Within transition-state theory on rev-vdW-DF2//r2SCAN+rVV10 (no better than guessing on published processes), the initial uptake of MoCl5 after the inhibitor benzaldehyde (100 Pa; a full layer wherever it stays) on bare W(110) against amorphous Si3N4 having 4.3 NH2 and 4.3 NH sites per nm² (precursor pressure at the surface 10 Pa) (remark: this method missed its lab check on sticking probabilities; first steps on ideal surfaces, not a film's selectivity; one patch of a glass that a learned potential made; the limits are for a further step that takes 1 s or no time; the slab has a lower form; this approach missed its lab check on selectivity; uptake on Si3N4 may be too high; uptake on W(110) may be too high) is found to have a lower limit of log10 of the uptake-rate ratio W(110)/Si3N4 at 400 °C of -3.8, a lower limit of log10 of the uptake-rate ratio W(110)/Si3N4 at 550 °C of -6.4, an upper limit of log10 of the uptake rate on W(110) over that on Si3N4 at 400 °C of -0.1 and an upper limit of log10 of the uptake rate on W(110) over that on Si3N4 at 550 °C of 0.0.